{"formula": "O4-LCO", "sg": "P6_3mc, no. 186", "xc": "DFT (r2SCAN)", "calculated Eg^dir [eV]": 0.98}
{"formula": "orthorhombic Pb3UO6", "sg": "Pnma, no. 62", "xc": "hybrid DFT (HSE06)", "calculated Eg^dir [eV]": 2.84}
{"formula": "trigonal PdBrF", "sg": "P3m1, no. 156", "xc": "rev-vdW-DF2", "heat of formation [eV/atom]": -0.77}
{"formula": "hexagonal CsGaSiO4", "sg": "P6_3, no. 173", "xc": "self-consistent phonons (a learned potential corrected by r2SCAN, on DFT's structure as the potential relaxed it when warm)", "vibrational anharmonicity σ at 300 K calculated by SCPH with an r2SCAN-corrected machine-learning force field": 0.22}
{"formula": "Heusler Pd2TiAl", "sg": "Fm-3m", "xc": "DFT (r2SCAN)", "ρ [g cm⁻³]": 7.98, "energy above the convex hull of competing phases [meV/atom]": -28, "crystal binding energy relative to isolated atoms [eV/atom]": 4.89, "density of states at the Fermi level [per eV per atom]": 0.82}
{"formula": "monoclinic Cd2Sb3I", "sg": "C2/c, no. 15", "xc": "r2SCAN+rVV10", "atomic volume [Å3/atom]": 32.9}
{"formula": "tetragonal Rh2AgH2", "sg": "I4/mmm, no. 139", "xc": "DFT (r2SCAN)", "ρ [g cm⁻³]": 10.51, "crystal binding energy relative to isolated atoms [eV/atom]": 3.60, "density of states at the Fermi level [per eV per atom]": 0.554}
{"formula": "Y2RhH2", "sg": "I4/mmm", "xc": "DFT (r2SCAN)", "line resistivity at 8 nm linewidth and 300 K (square cross-section, r2SCAN) [μΩ cm]": 18.2}
{"formula": "rhombohedral Mg7Pt8Zn2Ge8", "sg": "R3m, no. 160", "xc": "DFT (r2SCAN)", "ρ [g cm⁻³]": 9.08, "energy above the convex hull of competing phases [meV/atom]": 49, "crystal binding energy relative to isolated atoms [eV/atom]": 4.21, "density of states at the Fermi level [per eV per atom]": 0.39}
{"formula": "trigonal Pb3V4O13", "sg": "P3, no. 143", "case": "wavelength: 1064", "xc": "crystal optics for second-harmonic generation (r2SCAN's bands, shifted to HSE06's gap)", "birefringence (λ = 1064 nm)": 0.054, "short-wavelength phase-matching limit of the SHG output [nm]": 810}
{"formula": "Rb3TaO4", "sg": "C2", "xc": "DFT (r2SCAN)", "remark": "without LO-TO splitting", "highest-frequency Γ mode without LO–TO splitting [cm⁻¹]": 834}
{"formula": "monoclinic PoTe2O6", "sg": "P2_1/c, no. 14", "xc": "r2SCAN+D4", "atomic volume [Å3/atom]": 13.8}
{"formula": "cubic YbRhH3", "sg": "Pm-3m, no. 221", "case": "wavelength: 633, thickness: 10", "xc": "r2SCAN, for the best-conducting or the mean polarisation", "energy ħω_pl of the lowest plasma resonance (highest-conductivity or mean polarisation) [eV]": 2.50}
{"formula": "orthorhombic HeAs2Se3", "sg": "Pmn2_1, no. 31", "xc": "hybrid DFT (HSE06)", "calculated Eg^dir [eV]": 2.67}
{"formula": "NaLiHg2", "sg": "P4/mmm", "xc": "DFT (r2SCAN)", "ρ [g cm⁻³]": 8.39, "crystal binding energy relative to isolated atoms [eV/atom]": 1.21, "density of states at the Fermi level [per eV per atom]": 0.34}
{"formula": "orthorhombic La2RhN3", "sg": "Immm, no. 71", "xc": "linear response in PBEsol", "electron-phonon coupling constant λ": 0.28}